DFT results

- bridgmanite (MgSiO3) [Pnma, orthorhombic], (120) surface plane: r2SCAN+U surface formation energy 1.14 J m-2
- rhombohedral Al1 Fe3 Ho2 [R-3m, rhombohedral], (10-11) surface plane: r²SCAN surface formation energy 1.68 J m-2
- tetragonal Ag2 Bi2 La1 [P4/nmm, tetragonal], (103) surface plane: r2SCAN+rVV10 (remark: perhaps lowered by a distortion) surface formation energy 0.52 J m-2
- tetragonal Se3 Te1 Zn4 [I-42m, tetragonal], (102) surface plane: r²SCAN surface formation energy 0.38 J m-2
- tetragonal Li1 O5 Sc4 [I4/m, tetragonal], (310) surface plane: r²SCAN surface formation energy 1.14 J m-2
- LiMgH3 [R3c], (02-21) surface: r²SCAN surface formation energy 0.69 J m-2
- tetragonal Ge4 Hf4 Sc1 Ta1 [P4/m, tetragonal], (100) surface plane: r²SCAN surface formation energy 1.62 J m-2
- tetragonal B5 H9 [I4mm, tetragonal], (332) surface plane: r²SCAN surface formation energy 0.04 J m-2
- cubic Al4 Fe1 Rh3 [Im-3m, cubic], (110) surface plane: r²SCAN surface formation energy 2.06 J m-2
- tetragonal Ce1 Ga6 Ni1 [P4/mmm, tetragonal], (100) surface plane: r²SCAN surface formation energy 1.06 J m-2
- AgZn2AlS4 [I-42m], (101) surface: r²SCAN (remark: may be polar) surface formation energy 0.79 J m-2
- half-Heusler MgPtSb, (111) surface plane: r²SCAN surface formation energy 0.90 J m-2
- cubic Al1 Sb1 Ta6 [Pm-3, cubic], (201) surface plane: GGA-PBEsol surface formation energy 2.35 J m-2
- hexagonal Co6 Ge6 Zr1 [P6/mmm, hexagonal], (11-20) surface plane, NM calculation: r²SCAN surface formation energy 1.75 J m-2
- tetragonal Li2 S4 Si1 Sn1 [I-42m, tetragonal], (101) surface plane: r2SCAN+rVV10 surface formation energy 0.41 J m-2
- tetragonal Cl4 Cu2 Zn1 [I-42m, tetragonal], (001) surface plane: r²SCAN (remark: may be polar) surface formation energy 0.93 J m-2
- FeSi-type RuSi [P213], (210) surface: r²SCAN surface formation energy 2.46 J m-2
- cubic Ir1 Sn2 [Fm-3m, cubic], (110) surface plane: r²SCAN surface formation energy 0.97 J m-2
- tetragonal Ti1 W7 [P4/mmm, tetragonal], (001) surface plane: r²SCAN surface formation energy 4.02 J m-2
- orthorhombic Ag1 As1 Se1 [Pnma, orthorhombic], (100) surface plane: r²SCAN surface formation energy 0.24 J m-2
- rhombohedral Nb3 O1 [R-3c, rhombohedral], (10-14) surface plane: r²SCAN surface formation energy 2.09 J m-2
- monoclinic C7H4OClF [P21/c, monoclinic], (010) surface plane: r2SCAN+rVV10 surface formation energy 0.19 J m-2
- tetragonal Co1 Fe2 [I4/mmm, tetragonal], (101) surface plane: r²SCAN surface formation energy 2.87 J m-2
- trigonal Al1 H1 Na1 P1 [P3m1, trigonal], (0001) surface plane: r²SCAN surface formation energy 0.51 J m-2
- Ta5Mn4Ru [P4/mmm], (111) surface, no spin: r²SCAN surface formation energy 3.21 J m-2
- W2C [P-31m], (11-21) surface: r²SCAN surface formation energy 2.49 J m-2
- tetragonal Cu2 O5 S2 Sc2 Sr3 [I4/mmm, tetragonal], (105) surface plane: r²SCAN (remark: perhaps lowered by a distortion) surface formation energy 0.85 J m-2
- hexagonal Ga1 Mg14 Zn1 [P-6m2, hexagonal], (0001) surface plane: r²SCAN surface formation energy 0.59 J m-2
- Ba2H3Br [P-3m1], (10-12) surface: r²SCAN surface formation energy 0.42 J m-2
- tetragonal Ga1 O6 Ta1 Ti1 [P42nm, tetragonal], (100) surface plane: r²SCAN surface formation energy 1.12 J m-2
- alacranite (As8S9) [P2/c, monoclinic], (111) surface plane: r2SCAN+rVV10 surface formation energy 0.17 J m-2
- orthorhombic Mo1 V1 Zr1 [Imma, orthorhombic], (010) surface plane: r²SCAN surface formation energy 2.48 J m-2